First-principles data

hydroxylated α-Al2O3(0001), with 15.3 bridging OH per nm², reaction O-H* + RuCp2 → O-Ru(C5H5)* + CpH (first ligand exchange), 1.37 nm² cell; ωB97M-V//r²SCAN+rVV10 (remark: not checked against measurements; includes a rearrangement after desorption); desorption energy of the gaseous product: -0.97 eV
Rh(111) at a terrace loading of 9.1 F/nm², etch step *RhF + *F → RhF2(g) (the Rh is an adatom, and takes F from the terrace), surface unit cell of 0.99 nm²; RPBE//r²SCAN+rVV10 (remark: not checked against measurements; its electronic state is in doubt; r2SCAN+rVV10's magnetism here may be an artefact; the open-shell product is less sure); desorption energy of the gaseous product: 0.85 eV; desorption energy of the gaseous product (from its lowest adsorbed form found): 1.07 eV
W(110) at a terrace loading of 3.5 Br/nm², etch step *WBr3 + *Br → WBr4(g) (the W is an adatom, and takes Br from the terrace), surface unit cell of 1.13 nm²; rev-vdW-DF2//r²SCAN+rVV10 (remark: not checked against measurements; the open-shell product is less sure); desorption energy of the gaseous product (from its lowest adsorbed form found): 5.69 eV
Ru(0001) at a terrace loading of 4.0 Cl/nm², etch step *RuO3 + *Cl → RuO3Cl(g) (the Ru is an adatom, and takes Cl from the terrace), surface unit cell of 1.01 nm²; RPBE//r²SCAN+rVV10 (remark: not checked against measurements; the open-shell product is less sure; the product is barely a minimum); desorption energy of the gaseous product: 3.11 eV
otherwise bare Si(001)-2×1 surface with rebonded SB-type steps, reaction H* + H* → H2(g) (recombinative desorption) at the two atoms of the upper terrace's last dimer (Si-H and Ge-H), surface cell area 4.73 nm²; r²SCAN+rVV10 (remark: not checked against measurements; a structure isn't fully relaxed; includes a rearrangement after desorption; other bonds change too; the steps were kept buckled, though a level form with spins is lower in some methods); desorption energy of the gaseous product: -0.15 eV
α-cristobalite SiO$_2$(101) with a single-silanol density of 4.9 × 10^14 cm⁻², etch step (*O)3Si(OH) + HF(g) + H2O(g) → (*O)2SiF(OH) + *OH + H2O(g) (HF breaking the Si-O back bond, with H2O as the proton's relay), surface unit cell of 1.63 nm²; RPBE//r²SCAN+rVV10 (remark: not checked against measurements; a better way to the gas may need less); desorption energy of the gaseous product: 0.24 eV
bare Si(100) with tilted surface dimers in a p(2×2) arrangement, etch step (*Si)2(*SiF)SiF → the surface without it + SiF2(g) (SiF2 leaving, with its neighbour's F; once the site has reacted with 1 F2), surface unit cell of 1.18 nm²; r²SCAN+rVV10 (remark: this method missed its lab check on desorption; for the first to leave a perfect terrace; its electronic state is in doubt; other bonds change too); desorption energy of the gaseous product: 1.83 eV
fluorine-passivated β-Ga$_2$O$_3$(010) with 11.6 fluorine atoms per nm², ligand transfer F* + SiHCl(CH3)2 → Cl* + SiHF(CH3)2, which hands Cl to a top Ga atom (originally bonded to 3 F and 2 O), surface unit cell of 1.37 nm²; rev-vdW-DF2//r²SCAN+rVV10 (remark: not checked against measurements; includes a rearrangement after desorption; the ligand ends on another atom; the surface is metastable, as it has a lower form); desorption energy of the gaseous product: -0.33 eV
β-ZrF4(100) with one added ZrF4 unit, ligand transfer F* + Hhfac → hfac* + HF, which hands hfac to the added Zr atom (originally bonded to 6 F), 1.54 nm² cell; r²SCAN+rVV10 (remark: not checked against measurements; includes a rearrangement after desorption); desorption energy of the gaseous product: -0.35 eV
Ir(111) with 1.0 F per nm² on its terrace, etch step *Ir + *F → IrF(g) (the Ir is an adatom, and takes F from the terrace), 1.02 nm² cell; rev-vdW-DF2//r²SCAN+rVV10 (remark: not checked against measurements; the open-shell product is less sure); desorption energy of the gaseous product (from its lowest adsorbed form found): 6.25 eV
Nb(110) at a terrace loading of 3.3 F/nm², etch step *NbOF2 + *F → NbOF3(g) (the Nb is an adatom, and takes F from the terrace), surface unit cell of 1.23 nm²; RPBE//r²SCAN+rVV10 (remark: not checked against measurements); desorption energy of the gaseous product (from its lowest adsorbed form found): 1.70 eV
fluorinated (-111)-oriented slab of monoclinic HfO$_2$ with 18.3 × 10¹⁴ fluorine atoms per cm², ligand transfer F* + Hhfac → hfac* + HF, which hands hfac to a top Hf atom (originally bonded to 5 F and 3 O), surface unit cell of 1.31 nm²; ωB97M-V//r²SCAN+rVV10 (remark: not checked against measurements; includes a rearrangement after desorption; the starting site has a lower form; the surface is metastable, as it has a lower form); desorption energy of the gaseous product: -0.02 eV
GaAs(110), with one OH on each top Ga and one H on each top As, etch step *Ga + *AsH2 + HCl(g) → *Ga-Cl + AsH3(g) (HCl turning AsH2 into AsH3; once the site has reacted with 1 HCl), surface unit cell of 1.35 nm²; r²SCAN+rVV10 (remark: not checked against measurements; a better way to the gas may need less; a surface atom is also pulled from its site; the surface is metastable, as it has a lower form); desorption energy of the gaseous product: 0.15 eV
disordered RuO2 layer on Ru(0001), with 3.8 OH per nm² (a model of ruthenium's native oxide), reaction O-H* + MoF6 → O-MoF5* + HF, 1.57 nm² cell; RPBE//r²SCAN+rVV10 (remark: not checked against measurements; its electronic state is in doubt; one patch of a glass that a learned potential made; the reference surface relaxed to a lower form); desorption energy of the gaseous product: 0.28 eV
fluorinated (-111)-oriented slab of monoclinic ZrO$_2$ with 18.0 × 10¹⁴ fluorine atoms per cm², ligand transfer F* + Hhfac → hfac* + HF, which hands hfac to a top Zr atom (originally bonded to 5 F and 3 O), surface unit cell of 1.33 nm²; HSE06-D3(BJ)//r²SCAN+rVV10 (remark: not checked against measurements; includes a rearrangement after desorption; the starting site has a lower form; the surface is metastable, as it has a lower form); desorption energy of the gaseous product: -0.56 eV
Pt(111) with 3.7 O per nm² on its terrace, etch step *PtO + *O → PtO2(g) (the Pt is an adatom, and takes O from the terrace), 1.07 nm² cell; r²SCAN+rVV10 (remark: not checked against measurements; a structure isn't fully relaxed; its electronic state is in doubt); desorption energy of the gaseous product (from its lowest adsorbed form found): 3.02 eV
amorphous Si$_3$N$_4$ surface terminated with 4.3 NH$_2$ and 4.3 NH per nm², etch step (*N)3Si(NH2) + HF(g) + H2O(g) → (*N)2SiF(NH2) + *NH + H2O(g) (HF breaking the Si-N back bond, with H2O as the proton's relay), scission of the 1.79 Å bond at the Si with starting Si-N bonds of 1.73, 1.73, 1.79 and 1.79 Å, in-plane cell area 1.16 nm²; rev-vdW-DF2//r²SCAN+rVV10 (remark: not checked against measurements; a better way to the gas may need less; its edge-sharing tetrahedra may be unusually reactive; one patch of a glass that a learned potential made; one site of one small amorphous model; the surface is metastable, as it has a lower form); desorption energy of the gaseous product: 0.51 eV
Cl-passivated Si(001)-(2×1) with one P atom immediately below the reaction site, reaction GeH4(g) + Cl* → H* + GeH3Cl(g) (exchange with a surface group; the two bonds swap partners) at a surface Si atom, surface cell area 2.36 nm²; rev-vdW-DF2//r²SCAN+rVV10 (remark: not checked against measurements; includes a rearrangement after desorption); desorption energy of the gaseous product: -0.13 eV
hydroxylated MgO(111) at a bridging OH density of 13.1 nm⁻², reaction OH* + aniline → NHPh* + H2O (surface group's replacement), surface cell area 0.91 nm²; r²SCAN+rVV10 (remark: not checked against measurements; includes a rearrangement after desorption; the product isn't quite the equation's); desorption energy of the gaseous product: -0.90 eV
Mo(110) at a terrace loading of 5.4 Cl/nm², etch step *MoO2 + *Cl → MoO2Cl(g) (the Mo is an adatom, and takes Cl from the terrace), surface unit cell of 1.12 nm²; rev-vdW-DF2//r²SCAN+rVV10 (remark: not checked against measurements; the open-shell product is less sure); desorption energy of the gaseous product (from its lowest adsorbed form found): 4.91 eV
Ag(111) at a terrace loading of 3.5 Cl/nm², etch step *AgCl + *Cl → AgCl2(g) (the Ag is an adatom, and takes Cl from the terrace), surface unit cell of 1.15 nm²; rev-vdW-DF2//r²SCAN+rVV10 (remark: not checked against measurements; its electronic state is in doubt; the open-shell product is less sure; the product is barely a minimum); desorption energy of the gaseous product: 2.94 eV
bare GaN(10-10) slab, etch step *NH2 + *NH → *N + NH3(g) (NH3 forming from NH2 and a neighbouring NH; once the site has reacted with 3 HCl), 0.99 nm² supercell; r²SCAN+rVV10 (remark: not checked against measurements; a better way to the gas may need less); desorption energy of the gaseous product: 1.55 eV
hydroxylated rutile SnO$_2$(110) (4.7 terminal OH nm⁻², 4.7 bridging OH nm⁻²), reaction O-Sn(NMe2)3* + H2O → O-Sn(NMe2)2(OH)* + HNMe2 (co-reactant's ligand exchange; following O-H* + Sn(NMe2)4 → O-Sn(NMe2)3* + HNMe2; the grafted Sn is bonded to one O and one OH of the surface), surface cell area 1.29 nm²; RPBE//r²SCAN+rVV10 (remark: not checked against measurements; includes a rearrangement after desorption; other bonds change too; sensitive to the slab's thickness); desorption energy of the gaseous product: -1.66 eV
otherwise clean silicon (001)-2×1 surface with one arsenic atom just beneath the site, reaction H* + H* → H2(g) (recombinative desorption) at neighbouring atoms of two dimers in one row (Si-H and Si-H), surface cell area 2.36 nm²; RPBE//r²SCAN+rVV10 (remark: not checked against measurements; a bare dimer is flat rather than buckled in some state; includes a rearrangement after desorption); desorption energy of the gaseous product: -0.61 eV